First-principles data

formula  symmetry  functional  remark  Bi2S3–Bi2Se3 mixing energy (R-3m endmembers as reference) [meV atom⁻¹]
Bi2Se2S  P2/m  LDA  doubtful: it includes the strain energy of another functional's geometry  13.49